Calculated properties

compound & space group & system & method & result & observed \\
\hline
C₃H₃BrO₂ & No. 36 & pressurized to 3 GPa & r2SCAN+rVV10 & photon energy at which the absorption coefficient reaches 10 μm⁻¹ 3.123 eV; reflectance at 589 nm 12.59 %; n at 589 nm 2.100; imaginary part of the refractive index at 589 nm 0.000; n at 193 nm 1.842; imaginary part of the refractive index at 193 nm 0.833 & - \\
Sn₃PbO₈ & No. 6 & - & HSE06 hybrid DFT & photon energy at which the absorption coefficient reaches 10 μm⁻¹ 3.230 eV; reflectance at 589 nm 15.16 %; n at 589 nm 2.276; imaginary part of the refractive index at 589 nm 0.014; n at 193 nm 2.126; imaginary part of the refractive index at 193 nm 0.611 & - \\
Nb₂Os₃Sn₂ & No. 160 & - & SCAN+rVV10 & photon energy at which the absorption coefficient reaches 10 μm⁻¹ 1.428 eV; reflectance at 589 nm 55.21 %; n at 589 nm 5.862; imaginary part of the refractive index at 589 nm 2.295; n at 193 nm 1.597; imaginary part of the refractive index at 193 nm 2.697 & - \\
Ga2SeSTe & Cc & +1.5% shear strain between [010] and [001] & HSE06 hybrid DFT & photon energy at which the absorption coefficient reaches 10 μm⁻¹ 3.219 eV; reflectance at 589 nm 20.81 %; n at 589 nm 2.678; imaginary part of the refractive index at 589 nm 0.000; n at 193 nm 2.390; imaginary part of the refractive index at 193 nm 2.095 & - \\
CdAs2 & I4122 & +1% biaxial strain in the (110) plane & HSE06 hybrid DFT & photon energy at which the absorption coefficient reaches 10 μm⁻¹ 2.159 eV; reflectance at 589 nm 36.93 %; n at 589 nm 4.053; imaginary part of the refractive index at 589 nm 0.415; n at 193 nm 1.429; imaginary part of the refractive index at 193 nm 2.263 & - \\
La₂PbI₂ & No. 166 & ε_biax = +1% in the (001) plane & GW (G0W0 from r2SCAN) & photon energy at which the absorption coefficient reaches 10 μm⁻¹ 1.057 eV; reflectance at 589 nm 27.16 %; n at 589 nm 2.517; imaginary part of the refractive index at 589 nm 1.206; n at 193 nm 1.641; imaginary part of the refractive index at 193 nm 1.669 & - \\
Ga₂F₃ & No. 12 & - & GW (G0W0 from r2SCAN) & photon energy at which the absorption coefficient reaches 10 μm⁻¹ 4.849 eV; reflectance at 589 nm 9.832 %; n at 589 nm 1.914; imaginary part of the refractive index at 589 nm 0.000; n at 193 nm 2.211; imaginary part of the refractive index at 193 nm 1.695 & - \\
KBa₂O₆I & No. 148 & - & HSE06 hybrid DFT & photon energy at which the absorption coefficient reaches 10 μm⁻¹ 6.515 eV; reflectance at 589 nm 7.986 %; n at 589 nm 1.788; imaginary part of the refractive index at 589 nm 0.000; n at 193 nm 2.163; imaginary part of the refractive index at 193 nm 0.127 & - \\
AgSnTlS₃ & No. 63 & ε_biax = -0.8% in the (001) plane & r2SCAN meta-GGA & photon energy at which the absorption coefficient reaches 10 μm⁻¹ 1.833 eV; reflectance at 589 nm 37.03 %; n at 589 nm 3.996; n at 193 nm 1.507; imaginary part of the refractive index at 193 nm 1.791 & - \\
ordered Mg₀.₅Zn₀.₅GaAlO₄ & No. 44 & ε_biax = -1% in the (001) plane & PBE0 & photon energy at which the absorption coefficient reaches 10 μm⁻¹ 6.952 eV; reflectance at 589 nm 6.947 %; n at 589 nm 1.716; imaginary part of the refractive index at 589 nm 0.000; n at 193 nm 1.990; imaginary part of the refractive index at 193 nm 0.074 & - \\
N & No. 71 & pressurized to 1.5 GPa & rev-vdW-DF2 & photon energy at which the absorption coefficient reaches 10 μm⁻¹ 7.574 eV; reflectance at 589 nm 4.370 %; n at 589 nm 1.529; imaginary part of the refractive index at 589 nm 0.000; n at 193 nm 1.791; imaginary part of the refractive index at 193 nm 0.000 & N2 (solid) at ambient pressure: refractive index = 1.22 (at 488 nm, 60 K) \\
chalcopyrite AgAlSe₂ & - & under uniaxial strain of -1% in the [001] direction & r2SCAN meta-GGA & photon energy at which the absorption coefficient reaches 10 μm⁻¹ 3.306 eV; reflectance at 589 nm 21.81 %; n at 589 nm 2.748; imaginary part of the refractive index at 589 nm 0.100; n at 193 nm 2.464; imaginary part of the refractive index at 193 nm 1.625 & unstrained AgAlSe2 (chalcopyrite, I-42d): refractive index = 2.47 \\
MgSn2Zn3O6 & P4mm & - & SG4 & photon energy at which the absorption coefficient reaches 10 μm⁻¹ 2.358 eV; reflectance at 589 nm 22.35 %; n at 589 nm 2.760; imaginary part of the refractive index at 589 nm 0.284; n at 193 nm 1.762; imaginary part of the refractive index at 193 nm 1.254 & - \\
LiCa₂AgCl₆ & No. 146 & - & DFT (PBEsol) & photon energy at which the absorption coefficient reaches 10 μm⁻¹ 4.989 eV; reflectance at 589 nm 9.988 %; n at 589 nm 1.924; imaginary part of the refractive index at 589 nm 0.000; n at 193 nm 2.467; imaginary part of the refractive index at 193 nm 0.698 & - \\
SNF & P-421c & at 1 GPa & GW (G0W0 from r2SCAN) & photon energy at which the absorption coefficient reaches 10 μm⁻¹ 6.561 eV; reflectance at 589 nm 8.258 %; n at 589 nm 1.806; imaginary part of the refractive index at 589 nm 0.000; n at 193 nm 2.389; imaginary part of the refractive index at 193 nm 0.099 & - \\
ordered In₀.₃₇₅Al₀.₆₂₅P₀.₁₂₅As₀.₈₇₅ & No. 6 & - & rSCAN & photon energy at which the absorption coefficient reaches 10 μm⁻¹ 2.583 eV; reflectance at 589 nm 31.67 %; n at 589 nm 3.565; imaginary part of the refractive index at 589 nm 0.168; n at 193 nm 1.381; imaginary part of the refractive index at 193 nm 2.585 & - \\